dried a-SiO2 substrate with strained Si exposed at the surface and free OH at 1.4 groups/nm², tetrakis(ethylmethylamido)hafnium adsorbed, 1.45 nm² periodic slab, gas held at 10 Pa by transition-state theory on r2SCAN+rVV10 (remark: not checked against measurements; one patch of a glass that a learned potential made; the slab has a lower form) → log10 of the equilibrium site occupancy (fraction of sites) by the intact molecule at 250 °C, neglecting reactions 0.0